Simulation summary

| Formula | Case | Theory | Remark | Core-level Al 2p3/2 binding energy (from the vacuum level of the adsorbate-free surface, calibrated to one measured line) [eV] |
|---|---|---|---|---|
| amorphous Al₂O₃ with 7.2 F atoms/nm² | surface Al atom (bonded to 5 O, and to F of the adsorbate; 5.5 Å below the adsorbate-free surface's top heavy atom) beside reacted HF (split into F (on Al) and H (on O)), θ = 0.90 nm⁻² | r2SCAN ΔSCF on r2SCAN+rVV10 geometries | its lab check passed, but had no case like this; one small patch, and a learned potential made the glass; the surface is metastable, as it has a lower form; its calibration, in a metal, may not carry over; other products may be lower | 81.21 |